Calculated properties

[HSE06@PBE] orthorhombic NbTaO5 (Pmn21, #31), +3% equibiaxial strain in (001): calculated smallest direct gap = 4.935 eV